First-principles data

Tl₄PuS₄ in No. 12 was studied in r²SCAN+rVV10, where its 3p orbital population per S atom (occupied states) equals 4.5 and its band center ε_3p − E_VBM of occupied S states equals -2.24 eV.